{"compound": "rutile TiO2", "system": "Mo dopant on a Ti site, charge 0, spin 1, about C2h symmetry, nucleus: Mo with 6 O at 1.97 to 2.05 Å, part of the defect and with the most spin", "method": "PBEsol on HSE06 geometries", "remark": "not checked against measurements", "quadrupole coupling eQVzz/h of ⁹⁵Mo [MHz]": 1.88}
{"compound": "β-Ga2O3", "space_group": "#12", "system": "Mo dopant on a Ga site, charge 0, spin 3/2, on the Ga site with 6 O at a mean 2.00 Å, about Cs symmetry, nucleus: Mo with 6 O at 2.06 to 2.13 Å, part of the defect and with the most spin", "method": "r2SCAN on HSE06 geometries", "remark": "not checked against measurements", "quadrupole coupling eQVzz/h of ⁹⁵Mo [MHz]": -2.51}
{"compound": "4H-SiC", "system": "Mo interstitial, 4H polytype, charge +2, spin 1, about Cs symmetry, nucleus: Mo with 6 C at 2.13 to 2.30 Å and 6 Si at 2.20 to 2.57 Å, part of the defect and with the most spin", "method": "PBEsol on HSE06 geometries", "remark": "not checked against measurements; the ground state is unsure", "quadrupole coupling eQVzz/h of ⁹⁵Mo [MHz]": -3.35}